Computed values

r2SCAN+rVV10 gives a 6-atom Mn cluster on bare Si(100), with buckled dimers (p(2×2)) (lowest heaped or upright form) (remark: an atom lies within the surface; the program warned about an electronic state) a minimum intra-cluster Mn-Mn bond length of 2.56 Å, a shortest adsorbate–Si(surface) distance of 2.39 Å, a Q_Bader of the cluster of 2.58 e, a total Hirshfeld spin moment of the cluster of 8.4 μB and a binding energy of the cluster to the surface, relative to the free cluster in the same frozen geometry (positive if bound) of 11.94 eV.
r2SCAN+rVV10 predicts that a 4-atom Mn cluster on bare TiC(100) (lowest heaped or upright form) has a minimum intra-cluster Mn-Mn bond length of 2.50 Å, a shortest adsorbate–C(surface) distance of 1.93 Å, a Q_Bader of the cluster of 1.07 e, a total Hirshfeld spin moment of the cluster of 1.0 μB and a binding energy of the cluster to the surface, relative to the free cluster in the same frozen geometry (positive if bound) of 6.40 eV.